electron-impact ion-pair formation from gas-phase SiCl2(NiPr2) yielding SiCl2⁻ and rearranged NiPr2⁺ by r²SCAN-D4//ωB97X-D3(BJ) (remark: not checked against measurements) => 0 K thermochemical limit for the reaction 6.14 eV
dissociative ionization of gaseous IrF(CO)2 into Ir(CO)2 + F⁺ + 2 e⁻ by electron impact by CCSD(T)//ωB97X-D3(BJ) (remark: not checked against measurements) => 0 K thermochemical limit for the reaction 22.05 eV
gas-phase dissociative ionization e⁻ + AlMe2(nPr) → AlMe2 + nPr⁺ (rearranged) + 2 e⁻ by B2GP-PLYP-D3(BJ)//ωB97X-D3(BJ) (remark: not checked against measurements) => 0 K thermochemical limit for the reaction 10.44 eV
gas-phase ion-pair formation e⁻ + Ti(OtBu)3 → Ti(OtBu)2⁺ + OtBu⁻ + e⁻ by B2GP-PLYP-D3(BJ)//ωB97X-D3(BJ) (remark: not checked against measurements) => 0 K thermochemical limit for the reaction 9.06 eV
TiCl2Br⁻ + Br dissociation channel of electron attachment to an isolated TiCl2Br2 molecule by r²SCAN-D4//ωB97X-D3(BJ) (remark: not checked against measurements) => 0 K thermochemical limit for the reaction 1.60 eV
Ga(PH3)⁻ + Cl dissociation channel of electron attachment to an isolated GaCl(PH3) molecule by ωB97M-V//ωB97X-D3(BJ) (remark: not checked against measurements) => 0 K thermochemical limit for the reaction 4.50 eV
dissociative ionization of gaseous LuH3 into LuH2 + H⁺ + 2 e⁻ by electron impact by B2GP-PLYP-D3(BJ)//ωB97X-D3(BJ) (remark: not checked against measurements) => 0 K thermochemical limit for the reaction 16.52 eV
the gas-phase ion-pair formation e⁻ + SiF3(SH) → SiF2(SH)⁺ + F⁻ + e⁻ by CCSD(T)//ωB97X-D3(BJ) (remark: not checked against measurements) => 0 K thermochemical limit for the reaction 11.46 eV
gas-phase dissociative electron attachment e⁻ + MeSO3H → SO2(OH) + CH3⁻, parent molecule: methanesulfonic acid by r²SCAN-D4//ωB97X-D3(BJ) (remark: not checked against measurements) => 0 K thermochemical limit for the reaction 3.07 eV
gas-phase dissociative ionization e⁻ + BCl(OMe) → B(OMe)⁺ + Cl + 2 e⁻ by PBE0-D3(BJ)//ωB97X-D3(BJ) (remark: not checked against measurements) => 0 K thermochemical limit for the reaction 12.23 eV
the gas-phase ion-pair formation e⁻ + SiH(OEt)3 → SiH(OEt)2⁺ + OEt⁻ + e⁻ by r²SCAN-D4//ωB97X-D3(BJ) (remark: not checked against measurements) => 0 K thermochemical limit for the reaction 9.64 eV
gas-phase dissociative electron attachment e⁻ + InMe(dmp) → In(dmp) + CH3⁻, dmp: 3-dimethylaminopropyl by PBE0-D3(BJ)//ωB97X-D3(BJ) (remark: not checked against measurements) => 0 K thermochemical limit for the reaction 1.33 eV